DFT results

According to TM, K2H2FeOF5 in C2/c, no. 15 has a calculated largest gap near E_F of 1.670 eV and a calculated energy gap between occupied and unoccupied states of 1.670 eV. At the DFT-PBEsol level, a nitrogen-for-carbon substitution (NC) in SrCF in C2/m, no. 12 (1 in 8) shows a calculated largest gap near E_F of 2.841 eV and a calculated energy gap between occupied and unoccupied states of 0.000 eV.